Relaxed structures from a DFT study of an adatom of Re on free-standing monolayer 2H-WS2

They can include metastable forms and reference structures, such as a clean host or a free molecule. Learned potentials proposed many of the starting structures, and made any amorphous part.

A slab (ReS72W36, charge +2, net moment 1 μB), relaxed in r2SCAN+rVV10:
109
Lattice="19.0199 0 0 -9.5099 16.4717 0 0 0 19" pbc="T T F"
S 3.181 1.836 7.276
S 6.344 1.831 7.283
S 9.511 1.83 7.279
S 12.677 1.83 7.284
S 15.84 1.835 7.277
S 0 1.851 7.277
S -1.587 4.575 7.296
S 1.588 4.575 7.296
S 4.758 4.577 7.283
S 7.927 4.576 7.276
S 11.095 4.575 7.276
S 14.263 4.576 7.284
S -3.169 7.321 7.284
S 0.001 7.315 7.291
S 3.171 7.321 7.284
S 6.341 7.321 7.279
S 9.511 7.319 7.276
S 12.681 7.32 7.278
S -4.754 10.065 7.284
S -1.585 10.065 7.287
S 1.586 10.066 7.287
S 4.755 10.066 7.285
S 7.925 10.063 7.284
S 11.096 10.063 7.283
S -6.341 12.809 7.297
S -3.174 12.813 7.291
S 0.001 12.811 7.288
S 3.175 12.813 7.293
S 6.342 12.809 7.298
S 9.51 12.799 7.277
S -7.906 15.546 7.276
S 7.907 15.546 7.278
S -4.753 15.558 7.296
S -1.583 15.556 7.285
S 1.585 15.556 7.286
S 4.754 15.558 7.298
W 0.001 0 8.768
W 9.51 0.002 8.847
W 7.929 2.749 8.843
W 11.092 2.748 8.844
W 6.346 5.492 8.843
W 9.511 5.49 8.84
W 12.676 5.491 8.843
W 4.758 8.234 8.847
W 7.927 8.231 8.843
W 11.094 8.23 8.843
W 14.263 8.234 8.846
W 3.177 0.031 8.859
W 6.348 0.004 8.851
W 12.672 0.003 8.852
W 15.843 0.03 8.861
W 1.616 2.735 8.86
W 14.257 2.75 8.853
W 17.405 2.735 8.86
W 4.764 2.75 8.852
W 0.001 5.488 8.86
W 3.178 5.495 8.851
W 15.843 5.494 8.851
W -1.586 8.234 8.851
W 1.587 8.235 8.851
W -3.171 10.98 8.851
W 0 10.98 8.851
W 3.172 10.98 8.852
W 6.34 10.972 8.852
W 9.511 10.971 8.853
W 12.681 10.972 8.851
W -4.756 13.727 8.86
W -1.585 13.728 8.851
W 1.585 13.727 8.852
W 4.757 13.727 8.861
W 7.949 13.705 8.861
W 11.072 13.705 8.86
S 0.001 1.836 10.406
S 3.194 1.844 10.428
S 6.353 1.835 10.412
S 9.51 1.834 10.409
S 12.667 1.835 10.413
S 15.827 1.843 10.429
S -1.596 4.584 10.416
S 1.597 4.584 10.415
S 4.766 4.584 10.412
S 7.929 4.578 10.407
S 11.091 4.578 10.408
S 14.255 4.584 10.413
S -3.174 7.324 10.414
S 0.001 7.323 10.417
S 3.175 7.324 10.414
S 6.344 7.319 10.409
S 9.511 7.316 10.407
S 12.677 7.319 10.409
S -4.753 10.06 10.414
S -1.585 10.065 10.414
S 1.585 10.065 10.415
S 4.754 10.06 10.415
S 7.924 10.052 10.413
S 11.098 10.052 10.412
S -6.337 12.796 10.416
S -3.167 12.809 10.417
S 0 12.811 10.415
S 3.167 12.809 10.418
S 6.339 12.796 10.417
S 9.511 12.784 10.429
S -7.918 15.553 10.407
S -4.741 15.562 10.416
S -1.579 15.558 10.414
S 1.579 15.558 10.415
S 4.742 15.562 10.417
S 7.922 15.555 10.404
Re 0.002 0 11.724

A slab (ReS72W36, charge +2, net moment 5 μB), relaxed in r2SCAN+rVV10:
109
Lattice="19.0199 0 0 -9.5099 16.4717 0 0 0 19" pbc="T T F"
S 6.338 1.833 7.237
S 9.511 1.833 7.225
S 12.683 1.832 7.238
S 4.757 4.571 7.237
S 7.926 4.575 7.224
S 11.095 4.575 7.224
S 14.264 4.571 7.238
S -3.171 7.316 7.227
S 0.001 7.31 7.232
S 3.173 7.317 7.227
S 6.343 7.319 7.224
S 9.511 7.32 7.224
S 12.678 7.318 7.225
S -4.758 10.065 7.227
S -1.586 10.064 7.221
S 1.588 10.064 7.222
S 4.76 10.066 7.228
S 7.93 10.066 7.238
S 11.091 10.066 7.237
S -3.178 12.815 7.232
S 0.001 12.813 7.222
S 3.179 12.816 7.233
S -1.586 15.559 7.227
S 1.588 15.559 7.228
S 0 1.816 7.315
S 3.17 1.83 7.264
S 15.851 1.829 7.266
S -1.587 4.563 7.255
S 1.588 4.563 7.255
S -6.351 12.814 7.255
S 6.352 12.814 7.256
S 9.51 12.811 7.265
S -7.936 15.562 7.315
S -4.763 15.564 7.255
S 4.765 15.564 7.256
S 7.937 15.563 7.315
W 3.193 0.014 8.844
W 6.351 0.003 8.802
W 9.511 0.003 8.789
W 12.671 0.003 8.804
W 15.828 0.014 8.845
W 7.93 2.748 8.792
W 11.091 2.748 8.793
W 1.609 2.757 8.844
W 4.767 2.751 8.814
W 14.254 2.751 8.816
W 17.412 2.756 8.845
W 0.001 5.491 8.811
W 3.179 5.497 8.802
W 6.346 5.492 8.792
W 9.511 5.49 8.788
W 12.675 5.492 8.793
W 15.843 5.497 8.803
W -1.586 8.236 8.789
W 1.587 8.236 8.789
W 4.758 8.234 8.789
W 7.927 8.23 8.792
W 11.094 8.23 8.792
W 14.263 8.234 8.789
W -3.169 10.979 8.789
W 0.001 10.98 8.783
W 3.171 10.979 8.789
W 6.339 10.97 8.803
W 9.511 10.968 8.816
W 12.682 10.97 8.803
W -4.753 13.725 8.811
W -1.583 13.727 8.789
W 1.584 13.727 8.789
W 4.755 13.725 8.812
W 7.927 13.7 8.845
W 11.094 13.699 8.844
W 0.001 -0.001 8.876
S -1.582 10.067 10.35
S 1.583 10.067 10.35
S 0 12.808 10.35
S 3.203 1.848 10.397
S 6.361 1.834 10.366
S 9.51 1.831 10.355
S 12.66 1.834 10.368
S 15.819 1.848 10.398
S 0.001 1.938 10.445
S -1.599 4.613 10.382
S 1.601 4.612 10.381
S 4.77 4.59 10.366
S 7.931 4.578 10.355
S 11.09 4.578 10.356
S 14.252 4.591 10.368
S -3.173 7.332 10.357
S 0.001 7.333 10.359
S 3.174 7.332 10.357
S 6.342 7.319 10.355
S 9.511 7.314 10.355
S 12.679 7.32 10.355
S 7.919 10.045 10.367
S 11.102 10.046 10.367
S -4.746 10.056 10.357
S 4.747 10.056 10.357
S -6.314 12.779 10.381
S -3.158 12.804 10.359
S 3.159 12.804 10.359
S 6.316 12.779 10.382
S 9.511 12.774 10.398
S -7.83 15.502 10.445
S 7.832 15.502 10.446
S -4.714 15.55 10.381
S -1.573 15.553 10.356
S 1.573 15.553 10.357
S 4.715 15.55 10.382
Re 0.002 -0.001 11.779

A slab (ReS72W36, charge +2, net moment 3 μB), relaxed in r2SCAN+rVV10:
109
Lattice="19.0199 0 0 -9.5099 16.4717 0 0 0 19" pbc="T T F"
S 0.007 1.837 7.324
S 3.164 1.825 7.335
S 6.33 1.83 7.308
S 9.503 1.828 7.289
S 12.674 1.827 7.289
S 15.835 1.826 7.285
S -1.587 4.582 7.287
S 1.591 4.564 7.315
S 4.751 4.565 7.307
S 7.916 4.569 7.288
S 11.086 4.571 7.276
S 14.257 4.574 7.276
S -3.169 7.325 7.269
S 0.007 7.319 7.285
S 3.174 7.317 7.293
S 6.336 7.313 7.288
S 9.503 7.313 7.275
S 12.676 7.317 7.267
S -4.75 10.063 7.269
S -1.578 10.069 7.277
S 1.594 10.07 7.288
S 4.76 10.069 7.294
S 7.92 10.061 7.288
S 11.091 10.058 7.275
S -6.334 12.805 7.287
S -3.167 12.817 7.286
S 0.009 12.816 7.289
S 3.186 12.819 7.304
S 6.352 12.821 7.318
S 9.5 12.798 7.284
S -7.914 15.558 7.325
S -4.761 15.566 7.316
S -1.585 15.56 7.295
S 1.591 15.558 7.295
S 4.771 15.561 7.319
S 7.938 15.563 7.342
W 11.088 2.748 8.848
W 9.507 5.487 8.844
W 12.672 5.491 8.836
W 15.838 5.501 8.838
W -1.586 8.238 8.839
W 7.925 8.227 8.847
W 11.092 8.226 8.835
W 14.263 8.233 8.832
W -3.168 10.978 8.84
W 0.004 10.982 8.847
W 12.685 10.964 8.838
W 0.018 0.01 8.859
W 6.348 -0.001 8.87
W 9.512 0.001 8.856
W 12.677 0.005 8.864
W 15.853 0.039 8.89
W 4.757 2.745 8.886
W 7.925 2.745 8.859
W 1.589 2.755 8.907
W 14.252 2.753 8.854
W 17.391 2.754 8.852
W -0.002 5.496 8.859
W 3.175 5.496 8.869
W 6.341 5.488 8.859
W 1.588 8.239 8.852
W 4.758 8.236 8.855
W 3.176 10.983 8.859
W 6.344 10.973 8.863
W 9.511 10.965 8.853
W -4.75 13.721 8.86
W -1.58 13.726 8.853
W 1.59 13.729 8.859
W 4.763 13.73 8.88
W 7.961 13.708 8.889
W 11.081 13.682 8.851
W -6.329 16.468 8.908
S 6.355 1.829 10.436
S 9.512 1.832 10.419
S 12.666 1.841 10.419
S 15.822 1.863 10.437
S -1.608 4.603 10.41
S 1.586 4.612 10.438
S 4.762 4.588 10.435
S 7.93 4.578 10.419
S 11.092 4.58 10.407
S 14.252 4.592 10.405
S -3.176 7.329 10.401
S -0.006 7.332 10.413
S 3.172 7.334 10.422
S 6.344 7.32 10.418
S 9.513 7.315 10.407
S 12.679 7.319 10.398
S 7.928 10.047 10.418
S 11.104 10.045 10.405
S -4.75 10.054 10.401
S -1.585 10.065 10.405
S 1.584 10.068 10.416
S 4.756 10.061 10.423
S -6.327 12.776 10.41
S -3.162 12.799 10.414
S 0.002 12.808 10.416
S 3.169 12.809 10.429
S 6.345 12.792 10.436
S 9.525 12.769 10.436
S -4.722 15.537 10.439
S -1.572 15.55 10.423
S 1.582 15.558 10.424
S 4.742 15.568 10.437
S 3.18 1.836 10.459
S -0.065 1.915 10.459
S -7.885 15.456 10.458
S 7.9 15.539 10.495
Re 0.027 0.014 11.732

A slab (ReS72W36, net moment 3 μB), relaxed in r2SCAN+rVV10:
109
Lattice="19.0199 0 0 -9.5099 16.4717 0 0 0 19" pbc="T T F"
S -3.166 7.325 7.346
S 12.674 7.317 7.348
S -4.75 10.067 7.347
S 6.321 1.831 7.403
S 9.5 1.829 7.376
S 12.678 1.827 7.373
S 15.848 1.83 7.385
S -1.578 4.576 7.374
S 1.589 4.551 7.413
S 4.747 4.558 7.403
S 7.913 4.568 7.379
S 11.085 4.57 7.361
S 14.26 4.569 7.357
S 0.01 7.315 7.369
S 3.173 7.314 7.38
S 6.335 7.313 7.377
S 9.5 7.315 7.362
S -1.577 10.071 7.355
S 1.594 10.068 7.368
S 4.76 10.068 7.376
S 7.923 10.066 7.376
S 11.087 10.064 7.36
S -6.337 12.817 7.378
S -3.171 12.822 7.37
S 0.006 12.817 7.368
S 3.184 12.818 7.38
S 6.354 12.822 7.395
S 9.511 12.809 7.392
S -4.777 15.571 7.417
S -1.59 15.561 7.38
S 1.589 15.558 7.375
S 4.771 15.561 7.392
S 7.952 15.569 7.44
S 0.006 1.814 7.464
S 3.152 1.817 7.453
S -7.938 15.569 7.474
W 9.512 -0.001 8.939
W 12.679 0.001 8.941
W 7.923 2.744 8.948
W 11.09 2.746 8.931
W 14.256 2.751 8.939
W -0.002 5.498 8.948
W 6.338 5.488 8.949
W 9.506 5.488 8.929
W 12.674 5.491 8.916
W 15.84 5.504 8.915
W -4.755 8.235 8.907
W -1.584 8.24 8.917
W 1.587 8.24 8.934
W 4.756 8.238 8.94
W 7.924 8.231 8.933
W 11.093 8.229 8.917
W -3.165 10.979 8.918
W 0.004 10.983 8.926
W 3.174 10.983 8.937
W 6.342 10.979 8.944
W 9.511 10.969 8.943
W 12.687 10.965 8.918
W -1.58 13.725 8.934
W 1.589 13.728 8.936
W 0.004 0.009 9.013
W 15.847 0.03 8.964
W 4.752 2.743 8.988
W 1.588 2.753 9.018
W 17.396 2.764 8.957
W 3.173 5.498 8.958
W -4.75 13.72 8.952
W 4.763 13.73 8.953
W 7.95 13.707 8.969
W 11.094 13.682 8.966
W -6.332 16.469 9.023
W -3.162 16.469 8.959
S 6.355 1.827 10.528
S 9.515 1.83 10.502
S 12.67 1.836 10.499
S 15.824 1.851 10.527
S -1.618 4.618 10.498
S 1.589 4.622 10.534
S 4.76 4.59 10.528
S 7.931 4.578 10.505
S 11.096 4.579 10.488
S 14.255 4.592 10.484
S -3.176 7.332 10.475
S -0.007 7.337 10.494
S 3.17 7.338 10.507
S 6.342 7.324 10.503
S 9.515 7.317 10.489
S 12.682 7.32 10.475
S 11.105 10.047 10.487
S -4.747 10.053 10.476
S -1.584 10.065 10.482
S 1.584 10.071 10.495
S 4.754 10.066 10.503
S 7.926 10.053 10.502
S -6.316 12.757 10.504
S -3.158 12.796 10.496
S 0.004 12.807 10.495
S 3.17 12.811 10.503
S 6.341 12.8 10.516
S 9.515 12.776 10.532
S -4.711 15.537 10.537
S -1.569 15.548 10.507
S 1.586 15.555 10.502
S 4.747 15.564 10.513
S 3.176 1.835 10.578
S 7.885 15.532 10.612
S -0.067 2.081 10.71
S -7.727 15.361 10.732
Re 0.138 0.069 11.654

A slab (ReS72W36, net moment 3 μB), relaxed in r2SCAN+rVV10:
109
Lattice="19.0199 0 0 -9.5099 16.4717 0 0 0 19" pbc="T T F"
S 0 1.838 7.319
S 3.176 1.833 7.309
S 6.339 1.83 7.314
S 9.511 1.83 7.312
S 12.682 1.83 7.315
S 15.845 1.833 7.309
S -1.583 4.583 7.315
S 1.585 4.583 7.314
S 4.755 4.574 7.314
S 7.925 4.575 7.312
S 11.096 4.575 7.312
S 14.266 4.574 7.314
S -3.168 7.323 7.312
S 0.001 7.321 7.315
S 3.17 7.323 7.312
S 6.341 7.321 7.312
S 9.511 7.321 7.311
S 12.681 7.32 7.312
S -4.751 10.065 7.311
S -1.583 10.066 7.313
S 1.585 10.066 7.313
S 4.753 10.065 7.312
S 7.927 10.067 7.313
S 11.095 10.067 7.313
S -6.332 12.808 7.313
S -3.168 12.811 7.315
S 0.001 12.81 7.313
S 3.17 12.811 7.315
S 6.333 12.808 7.314
S 9.511 12.806 7.308
S -7.917 15.552 7.318
S -4.748 15.552 7.314
S -1.582 15.555 7.312
S 1.584 15.555 7.312
S 4.749 15.552 7.314
S 7.918 15.552 7.319
W 0.001 0 8.835
W 3.18 0.012 8.877
W 6.346 -0.001 8.875
W 9.51 -0.001 8.875
W 12.675 -0.001 8.876
W 15.841 0.011 8.878
W 1.6 2.747 8.877
W 4.756 2.745 8.88
W 7.926 2.746 8.875
W 11.095 2.746 8.875
W 14.265 2.745 8.881
W 17.42 2.747 8.878
W -3.171 5.495 8.875
W 0.001 5.492 8.88
W 3.173 5.495 8.875
W 6.342 5.491 8.875
W 9.511 5.49 8.874
W 12.68 5.491 8.875
W -4.754 8.236 8.875
W -1.584 8.237 8.877
W 1.586 8.237 8.877
W 4.755 8.236 8.875
W 7.926 8.235 8.874
W 11.096 8.235 8.874
W -6.336 10.977 8.874
W -3.167 10.98 8.876
W 0.001 10.981 8.877
W 3.169 10.98 8.877
W 6.338 10.977 8.875
W 9.511 10.981 8.879
W -4.752 13.725 8.879
W -1.583 13.725 8.876
W 1.584 13.725 8.877
W 4.754 13.725 8.88
W 7.931 13.712 8.877
W 11.091 13.712 8.876
S 3.17 1.829 10.445
S 6.344 1.83 10.439
S 9.51 1.83 10.438
S 12.677 1.829 10.439
S 15.851 1.829 10.446
S -1.591 4.583 10.44
S 1.592 4.582 10.44
S 4.757 4.578 10.439
S 7.926 4.576 10.437
S 11.095 4.576 10.437
S 14.264 4.578 10.439
S -3.17 7.324 10.439
S 0.001 7.323 10.44
S 3.172 7.323 10.439
S 6.341 7.321 10.437
S 9.511 7.32 10.437
S 12.68 7.321 10.437
S -4.752 10.064 10.438
S -1.583 10.066 10.44
S 1.585 10.066 10.441
S 4.754 10.064 10.439
S 7.924 10.063 10.438
S 11.098 10.063 10.438
S -6.336 12.801 10.439
S -3.167 12.809 10.44
S 0.001 12.81 10.44
S 3.168 12.809 10.44
S 6.338 12.802 10.44
S 9.511 12.812 10.444
S -4.745 15.558 10.439
S -1.582 15.555 10.439
S 1.582 15.555 10.44
S 4.746 15.558 10.44
S 0.001 1.872 10.487
S -7.888 15.534 10.486
S 7.889 15.535 10.487
Re 0.002 -0.001 11.692

A slab (ReS72W36, net moment 5 μB), relaxed in r2SCAN+rVV10:
109
Lattice="19.0199 0 0 -9.5099 16.4717 0 0 0 19" pbc="T T F"
S -0.002 1.811 7.247
S 3.175 1.834 7.199
S 6.342 1.831 7.198
S 9.513 1.831 7.198
S 12.684 1.833 7.205
S 15.853 1.832 7.218
S -1.584 4.568 7.22
S 1.582 4.573 7.21
S 4.756 4.577 7.2
S 7.928 4.578 7.198
S 11.098 4.578 7.203
S 14.268 4.575 7.211
S -3.169 7.318 7.211
S -0.002 7.314 7.211
S 3.169 7.32 7.202
S 6.342 7.323 7.201
S 9.513 7.323 7.204
S 12.682 7.322 7.208
S -4.757 10.066 7.211
S -1.587 10.063 7.206
S 1.584 10.064 7.203
S 4.756 10.065 7.203
S 7.93 10.069 7.209
S 11.095 10.07 7.213
S -6.347 12.814 7.22
S -3.175 12.811 7.208
S -0.001 12.809 7.201
S 3.173 12.811 7.204
S 6.347 12.811 7.215
S 9.512 12.816 7.226
S -7.939 15.56 7.246
S -4.756 15.555 7.206
S -1.584 15.555 7.198
S 1.585 15.556 7.199
S 4.757 15.56 7.21
S 7.93 15.558 7.244
W 3.179 0.021 8.769
W 6.346 0.002 8.761
W 9.51 0 8.761
W 12.673 0.002 8.766
W 15.839 0.01 8.781
W 1.606 2.739 8.773
W 4.761 2.748 8.765
W 7.927 2.747 8.76
W 11.094 2.747 8.765
W 14.262 2.747 8.776
W 17.427 2.744 8.792
W -3.17 5.491 8.777
W 0 5.487 8.778
W 3.173 5.492 8.765
W 6.343 5.492 8.762
W 9.511 5.491 8.764
W 12.68 5.491 8.77
W -4.754 8.235 8.772
W -1.585 8.235 8.772
W 1.586 8.235 8.767
W 4.755 8.234 8.764
W 7.926 8.235 8.767
W 11.096 8.235 8.771
W -6.339 10.979 8.778
W -3.169 10.981 8.771
W 0 10.98 8.766
W 3.169 10.98 8.765
W 6.339 10.975 8.771
W 9.511 10.978 8.78
W -7.923 13.721 8.797
W -4.756 13.727 8.775
W -1.584 13.727 8.764
W 1.584 13.726 8.763
W 4.754 13.725 8.772
W 7.924 13.715 8.791
W 9.503 16.463 8.81
S 3.185 1.838 10.342
S 6.347 1.832 10.325
S 9.509 1.83 10.324
S 12.672 1.831 10.332
S -1.587 4.583 10.347
S 1.596 4.578 10.334
S 4.761 4.578 10.326
S 7.926 4.575 10.325
S 11.093 4.575 10.329
S 14.26 4.578 10.337
S -3.169 7.323 10.337
S 0.003 7.322 10.334
S 3.172 7.321 10.329
S 6.34 7.319 10.327
S 9.509 7.318 10.33
S 12.68 7.32 10.334
S -4.75 10.064 10.336
S -1.582 10.067 10.333
S 1.585 10.066 10.329
S 4.751 10.061 10.33
S 7.922 10.058 10.336
S 11.096 10.06 10.34
S -6.328 12.803 10.348
S -3.166 12.813 10.332
S 0 12.812 10.327
S 3.165 12.809 10.329
S 6.325 12.795 10.34
S -4.743 15.564 10.329
S -1.582 15.557 10.326
S 1.579 15.556 10.326
S 4.735 15.555 10.334
S 15.839 1.836 10.353
S 0.02 1.861 10.411
S 9.511 12.8 10.356
S 7.847 15.52 10.405
S -7.868 15.554 10.407
Re 0.014 0.008 11.802

A slab (ReS72W36, net moment 1 μB), relaxed in r2SCAN+rVV10:
109
Lattice="19.0199 0 0 -9.5099 16.4717 0 0 0 19" pbc="T T F"
S 11.089 4.572 7.346
S 14.262 4.571 7.349
S -3.167 7.322 7.339
S 9.505 7.316 7.346
S 12.677 7.318 7.339
S -4.751 10.066 7.339
S -1.579 10.069 7.344
S 11.091 10.064 7.348
S -0.002 1.803 7.435
S 3.159 1.824 7.399
S 6.326 1.83 7.369
S 9.504 1.829 7.354
S 12.68 1.829 7.358
S 15.844 1.832 7.368
S -1.581 4.572 7.361
S 1.583 4.559 7.38
S 4.749 4.563 7.369
S 7.917 4.57 7.354
S 0.005 7.315 7.354
S 3.17 7.318 7.355
S 6.336 7.315 7.354
S 1.591 10.069 7.352
S 4.758 10.069 7.355
S 7.925 10.065 7.356
S -6.34 12.816 7.36
S -3.172 12.817 7.354
S 0.006 12.815 7.352
S 3.185 12.819 7.364
S 6.355 12.823 7.376
S 9.509 12.805 7.367
S -7.948 15.567 7.434
S -4.77 15.562 7.379
S -1.587 15.558 7.356
S 1.59 15.557 7.356
S 4.773 15.563 7.377
S 7.959 15.576 7.431
W 9.511 -0.001 8.917
W 12.677 0.003 8.923
W 15.848 0.043 8.947
W 4.752 2.743 8.949
W 7.922 2.744 8.922
W 11.09 2.746 8.915
W 14.257 2.751 8.928
W 17.397 2.753 8.943
W -0.002 5.493 8.929
W 3.172 5.496 8.927
W 6.338 5.488 8.921
W 9.507 5.488 8.911
W 12.675 5.491 8.906
W 15.842 5.5 8.908
W -4.754 8.235 8.9
W -1.584 8.239 8.907
W 1.587 8.239 8.915
W 4.755 8.236 8.917
W 7.924 8.23 8.914
W 11.094 8.23 8.906
W -6.335 10.969 8.907
W -3.166 10.979 8.906
W 0.004 10.983 8.911
W 3.174 10.983 8.918
W 6.342 10.976 8.922
W 9.512 10.97 8.926
W -4.754 13.722 8.928
W -1.581 13.725 8.915
W 1.589 13.728 8.919
W 4.765 13.732 8.936
W 7.962 13.702 8.946
W 11.083 13.688 8.941
W -3.164 16.47 8.927
W 0.016 0.007 8.999
W 3.175 0.009 8.967
W 1.596 2.744 8.968
S 3.174 1.832 10.534
S 6.35 1.827 10.495
S 9.51 1.829 10.48
S 12.668 1.835 10.484
S 15.828 1.851 10.517
S -1.609 4.605 10.486
S 1.592 4.603 10.499
S 4.758 4.585 10.495
S 7.927 4.576 10.481
S 11.092 4.578 10.473
S 14.256 4.59 10.476
S -3.174 7.33 10.468
S -0.003 7.331 10.478
S 3.171 7.331 10.483
S 6.34 7.32 10.479
S 9.512 7.317 10.473
S 12.681 7.321 10.466
S 11.104 10.05 10.475
S -4.749 10.057 10.467
S -1.583 10.066 10.471
S 1.585 10.069 10.478
S 4.755 10.064 10.482
S 7.924 10.052 10.483
S -6.326 12.774 10.485
S -3.162 12.802 10.478
S 0.003 12.809 10.478
S 3.171 12.811 10.485
S 6.345 12.796 10.493
S 9.518 12.78 10.516
S -4.727 15.548 10.499
S -1.576 15.551 10.483
S 1.583 15.556 10.483
S 4.745 15.567 10.493
S 7.852 15.513 10.628
S -0.044 2.024 10.67
S -7.78 15.422 10.667
Re 0.07 0.04 11.661

A slab (ReS72W36, charge +1, net moment 6 μB), relaxed in r2SCAN+rVV10:
109
Lattice="19.0199 0 0 -9.5099 16.4717 0 0 0 19" pbc="T T F"
S 0.001 1.825 7.041
S 3.171 1.83 7.016
S 6.339 1.83 7.002
S 9.511 1.831 6.996
S 12.683 1.831 7.002
S 15.851 1.831 7.016
S -1.587 4.568 7.011
S 1.587 4.568 7.011
S 4.756 4.573 7.002
S 7.925 4.574 6.995
S 11.095 4.575 6.995
S 14.265 4.574 7.002
S -3.171 7.318 6.998
S 0 7.314 7
S 3.171 7.318 6.997
S 6.341 7.319 6.995
S 9.51 7.32 6.995
S 12.679 7.32 6.996
S -4.758 10.066 6.998
S -1.586 10.065 6.995
S 1.586 10.065 6.995
S 4.758 10.066 6.998
S 7.927 10.066 7.002
S 11.093 10.066 7.003
S -6.346 12.812 7.012
S -3.175 12.814 7.001
S 0.001 12.813 6.995
S 3.176 12.815 7.001
S 6.348 12.813 7.012
S 9.511 12.81 7.016
S -7.929 15.558 7.041
S -4.76 15.561 7.012
S -1.586 15.558 6.998
S 1.588 15.559 6.998
S 4.762 15.562 7.012
S 7.93 15.558 7.041
W 0 -0.001 8.601
W 3.182 0.01 8.587
W 6.345 0.002 8.567
W 9.511 0.001 8.56
W 12.677 0.002 8.568
W 15.839 0.01 8.587
W 4.762 2.748 8.572
W 7.928 2.746 8.56
W 11.094 2.747 8.561
W 14.259 2.749 8.573
W 1.601 2.75 8.586
W 17.421 2.751 8.587
W 0 5.489 8.571
W 3.174 5.493 8.567
W 6.343 5.49 8.56
W 9.51 5.489 8.558
W 12.677 5.491 8.561
W 15.846 5.493 8.567
W -1.586 8.236 8.56
W 1.586 8.235 8.56
W 4.756 8.235 8.559
W 7.925 8.232 8.56
W 11.094 8.232 8.561
W 14.264 8.235 8.56
W -3.171 10.98 8.56
W 0 10.981 8.557
W 3.171 10.981 8.56
W 6.34 10.976 8.567
W 9.51 10.972 8.573
W 12.68 10.975 8.567
W -4.756 13.726 8.572
W -1.584 13.727 8.56
W 1.586 13.727 8.56
W 4.757 13.727 8.572
W 7.928 13.71 8.587
W 11.093 13.71 8.587
S 3.19 1.841 10.149
S 6.351 1.833 10.13
S 9.511 1.831 10.124
S 12.67 1.833 10.13
S 15.832 1.842 10.15
S -1.592 4.592 10.138
S 1.593 4.591 10.138
S 4.763 4.583 10.13
S 7.928 4.576 10.123
S 11.092 4.577 10.123
S 14.257 4.584 10.13
S -3.172 7.326 10.125
S 0 7.326 10.125
S 3.172 7.326 10.125
S 6.341 7.319 10.123
S 9.51 7.316 10.123
S 12.679 7.32 10.124
S -4.751 10.061 10.125
S -1.584 10.067 10.121
S 1.584 10.066 10.121
S 4.752 10.061 10.125
S 7.922 10.054 10.13
S 11.097 10.054 10.13
S -6.329 12.796 10.138
S -3.165 12.809 10.126
S 0.001 12.81 10.122
S 3.166 12.809 10.126
S 6.331 12.796 10.138
S 9.511 12.788 10.15
S -4.737 15.555 10.138
S -1.579 15.555 10.125
S 1.581 15.556 10.125
S 4.739 15.555 10.138
S 0.001 1.869 10.159
S -7.891 15.536 10.159
S 7.891 15.536 10.16
Re 0.001 0.001 12.005

A slab (ReS72W36, charge +1, net moment 4 μB), relaxed in r2SCAN+rVV10:
109
Lattice="19.0199 0 0 -9.5099 16.4717 0 0 0 19" pbc="T T F"
S 0.001 1.817 7.334
S 3.173 1.834 7.291
S 6.339 1.834 7.279
S 9.51 1.833 7.271
S 12.681 1.834 7.278
S 15.846 1.835 7.287
S -1.582 4.574 7.296
S 1.584 4.573 7.298
S 4.755 4.576 7.285
S 7.925 4.579 7.276
S 11.094 4.579 7.275
S 14.265 4.577 7.283
S -3.17 7.32 7.283
S 0.001 7.315 7.289
S 3.171 7.319 7.284
S 6.342 7.323 7.283
S 9.51 7.324 7.283
S 12.678 7.323 7.281
S -4.757 10.065 7.284
S -1.585 10.063 7.28
S 1.587 10.063 7.281
S 4.758 10.065 7.286
S 7.93 10.07 7.296
S 11.09 10.069 7.295
S -6.347 12.81 7.301
S -3.174 12.81 7.281
S 0 12.808 7.275
S 3.175 12.81 7.282
S 6.348 12.811 7.302
S 9.51 12.813 7.315
S -7.929 15.553 7.332
S -4.754 15.556 7.287
S -1.583 15.555 7.272
S 1.584 15.555 7.271
S 4.754 15.555 7.287
S 7.932 15.554 7.333
W 6.351 0.002 8.84
W 9.51 0.001 8.834
W 12.67 0.002 8.839
W 7.928 2.748 8.838
W 11.092 2.748 8.837
W -3.174 5.494 8.849
W 6.343 5.492 8.844
W 9.51 5.491 8.841
W 12.677 5.492 8.843
W -4.755 8.234 8.846
W -1.585 8.236 8.847
W 1.586 8.236 8.848
W 4.756 8.234 8.847
W 11.094 8.233 8.85
W -3.169 10.979 8.844
W 0 10.98 8.841
W 3.169 10.979 8.846
W -1.583 13.726 8.838
W 1.584 13.726 8.838
W 3.19 0.016 8.86
W 15.831 0.019 8.858
W 1.607 2.747 8.871
W 4.762 2.749 8.853
W 14.259 2.749 8.851
W 17.411 2.746 8.868
W 0.001 5.49 8.86
W 3.174 5.494 8.852
W 7.926 8.234 8.851
W -6.337 10.973 8.856
W 6.338 10.974 8.858
W 9.51 10.976 8.87
W -4.752 13.724 8.853
W 4.753 13.724 8.854
W 7.92 13.71 8.886
W 11.1 13.709 8.884
W 9.512 16.462 8.88
S 3.189 1.837 10.428
S 6.354 1.831 10.406
S 9.51 1.83 10.399
S 12.667 1.831 10.405
S 15.831 1.838 10.426
S -1.596 4.59 10.421
S 1.596 4.591 10.423
S 4.764 4.582 10.413
S 7.929 4.575 10.405
S 11.092 4.575 10.404
S 14.257 4.582 10.411
S -3.171 7.324 10.411
S 0 7.327 10.414
S 3.172 7.325 10.413
S 6.341 7.318 10.411
S 9.51 7.315 10.411
S 12.68 7.318 10.409
S -4.747 10.059 10.412
S -1.583 10.067 10.407
S 1.583 10.067 10.408
S 4.748 10.059 10.414
S 7.92 10.054 10.423
S 11.101 10.054 10.422
S -6.316 12.789 10.427
S -3.16 12.809 10.408
S 0 12.811 10.402
S 3.161 12.81 10.409
S 6.317 12.791 10.43
S 9.51 12.798 10.443
S -4.725 15.557 10.411
S -1.576 15.556 10.401
S 1.577 15.556 10.401
S 4.727 15.559 10.411
S -0.004 1.883 10.47
S -7.82 15.523 10.486
S 7.827 15.533 10.482
Re -0.003 0.008 11.729
